Computed values

With HISS, we obtain for palladium incorporated on the magnesium sublattice (Pd_Mg) in B1 magnesium monoxide (net spin 1 μB at charge -1 and 0 μB at charge -2) (remark: such barriers missed their lab check, and real ones can be far lower) a classical e⁻ capture barrier (CCD curve crossing, q_initial = -1) of 0.02 eV and a Marcus barrier for electron capture in charge state -1 of 0.02 eV. With PBE0-D3(BJ) on r2SCAN+rVV10 geometries, we obtain for the reaction Si-C + CH3OH → Si-OCH3 + H-C of one molecule with one Si-C bond in hydrogenated amorphous silicon carbide (SiC:H) with 42% H (modelled as Si40C44H60) (at the bond with the lowest transition state found) (remark: barely checked against measurements; the glass is a bond-switching model; probably about 0.2 eV too low, to judge by coupled cluster on molecules; the attacked bond doesn't fully break) an activation energy E_a from the lowest-energy pre-reaction state at the bond of 1.46 eV. Calculations on randomly placed Ta atoms on Mo sites in molybdenum in Im-3m, #229 (25.0 per 100 lattice sites, atoms at rest, averaged over directions) with LDA + Kubo-Greenwood on PBEsol geometries (remark: the extrapolation to zero broadening is over 20% unsure; spin-orbit coupling, which is left out, would probably raise it) yield an electrical resistivity in the T → 0 limit of 6.1 uOhm cm and a specific residual resistivity of the defects ρ_0/c of 0.24 μΩ cm per % of sites. With LDA, we obtain for Si-doped polar orthorhombic Hf0.75Zr0.25O2 (Pca2₁) with Si on 6.25% of cation sites (stress-free, one quasi-random Hf23Zr7Si2O64 cell) (remark: not checked against measurements; uncertain, as one strain is very soft) a Hill bulk modulus, B_H of 209 GPa and a shear modulus G (VRH) of 93 GPa. With HISS, we obtain for an O vacancy with added H near the interface of amorphous ZrO2 on amorphous Al2O3 (0.9 Å into the amorphous Al2O3 from interface 1) (remark: one site in one model; includes a wider rearrangement of the stack; a lower structure may be missing; the passivant doesn't stay bonded at the defect; a nearby site is lower; a lower state of another sort isn't counted; its depth differs with its charge; not checked against measurements) a H binding energy with E_F at the valence band edge of a-ZrO2 (free-atom reference, positive = bound) of 5.51 eV and an E_bind of H (isolated-atom reference, positive = stable against loss of the atom), E_F at mid-gap of amorphous ZrO2 of 2.58 eV. With r²SCAN, we obtain for volume diffusion of platinum in iridium (remark: this method missed its lab check) an energy difference between substitutional Pt and the most stable state of Pt there of 0.00 eV and a substitutional platinum–iridium vacancy pair energy relative to the most stable platinum state there of 1.50 eV. With binary-encounter-Bethe (BEB) theory on G0W0 levels//ωB97X-D3(BJ), we obtain for gaseous Si(CH2tBu)F3 (name: trifluoro(neopentyl)silane) (remark: not checked against measurements) an electron-impact ionization rate constant (Maxwellian EEDF, T_e = 2 eV) of 1.6e-16 m³/s, an electron-impact ionization rate constant (Maxwellian EEDF, T_e = 3 eV) of 1.9e-15 m³/s, an electron-impact ionization rate constant (Maxwellian EEDF, T_e = 5 eV) of 1.7e-14 m³/s and an electron-impact ionization rate constant (Maxwellian EEDF, T_e = 10 eV) of 1.1e-13 m³/s. Calculations on the recoil ejection of HfF from the surface of initially bare amorphous HfO2, then modified (O replaced by 2 F: 2.5 per nm²) (kick along the outward normal to the group HfF as a whole, which has 2 Hf-O and 2 Hf-F bonds to the surface and whose Hf lies 1.83 Å below the highest atom, 1.19 nm² cell at 0 K) with r2SCAN molecular dynamics (remark: not checked against measurements; it probably comes clear as an ion, and the cost of making it neutral is counted; may be off, as the trajectory didn't conserve energy well; a learned potential made the glass; the threshold for a recoil of one of its atoms alone could be quite different) yield an ejection threshold energy, Hf leaving as HfF3O of 16.6 eV. With r2SCAN+rVV10//rev-vdW-DF2, we obtain for decomposition of adsorbed cyclic CH2CH2CH2CH2CH into adsorbed cyclic CH2CH2CH2CHCH plus adsorbed H on θ-CuAl2(101) with Al/Cu termination (remark: not checked against measurements) a reaction energy E_rxn, non-interacting separate adsorbates of 0.59 eV. With binary-encounter-Bethe (BEB) theory on Hartree-Fock orbitals with an ωB97M-V threshold, we obtain for gaseous Sb(vinyl)2 (name: divinylantimony) (remark: this method missed its lab check) a peak total electron-impact ionisation cross-section of 14.4 Å². Calculations on a Zn atom (bonded to 4 O; 3.31 Å from the defect) at interstitial H (charge -1; as H on metal; nearest metals Zn at 1.6 Å, In at 1.8 Å, Zn at 2.3 Å, Zn at 3.3 Å and In at 3.4 Å) in amorphous InZnO_x (In/Zn = 1/2) with HSE06 on r2SCAN geometries (remark: such values missed their lab check; a learned potential made the glass; usually not the lowest form at this charge) yield a ⁶⁷Zn quadrupole coupling constant (C_Q) of 17.4 MHz. With harmonic transition-state theory on rev-vdW-DF2, we obtain for the reaction Ti(CH3CH(CH3)O)4* → Ti(CH3CH(CH3)O)3(CH3C(CH3)O)* + H* on Si-terminated C54-TiSi2(111) (remark: this method missed its lab check on barriers; DFT didn't follow the whole path) a log10(k_f/s⁻¹) at 200 °C of 1.7, a log10(k_f/s⁻¹) at 300 °C of 3.6 and a log10(k_f/s⁻¹) at 400 °C of 4.9.